DFT results

With HSE06 ΔSCF, we obtain for a C atom (bonded to 1 H at 1.08 Å and 3 Si at 1.86 to 1.88 Å; bonded to the added H; 3.9 Å into the 4H-SiC from the interface at the Si face (0001) of 4H-SiC) (the higher in binding energy of 2 such) at a Si vacancy with added 4 H (charge 0; 3.2 Å into the 4H-SiC from the interface at the Si face (0001) of 4H-SiC) in a stack of SiO2 on the polar faces of 4H-SiC (remark: atoms' shifts narrowly missed their lab check; one small model of the interface) a C 1s binding energy shift with respect to the average in the interior of defect-free 4H-SiC of 0.06 eV.
With PBEsol ΔSCF on r²SCAN+rVV10 geometries, we obtain for a C atom (in a molecule with no bond to the surface; bonded to 4 C) of intact adsorbed tBuCOOH on amorphous SiO2 bearing 4.1 OH groups per square nanometer (surface concentration Γ = 0.69 nm⁻²) (remark: not checked against measurements; one small patch, and a learned potential made the glass; the surface is metastable, as it has a lower form) a core-level C 1s binding-energy shift (relative to C bonded to 4 C in gaseous tBuCOOH) of -0.39 eV.
Calculations on a C atom (in CH3; bonded to 3 H, and to 3 Rh of the surface; one of 2 alike) of reacted InMe3 (split into CH3In (on Rh) and 2 × CH3 (on Rh)) on bare (111)-oriented rhodium surface (surface concentration Γ = 1.01 nm⁻²) with RPBE ΔSCF on r²SCAN+rVV10 geometries (remark: not checked against measurements; other products may be lower) yield a ΔE_B(C 1s) relative to gas-phase TMIn (C bound to 3 H and In), with Φ of the adsorbate-free surface added to the adsorbate's E_B of -0.21 eV.
With HSE06 ΔSCF on r²SCAN+rVV10 geometries, we obtain for a C atom (in C2H5; bonded to 3 H and C) of reacted C2H4 (turned into C2H5 (with H from the slab, on Si)) on Si(111), with one H on each top Si atom (coverage 0.87 per nm²) (remark: not checked against measurements; other products may be lower) a C 1s binding energy shift relative to C bonded to 2 H and C in gas-phase C2H4 of -1.46 eV.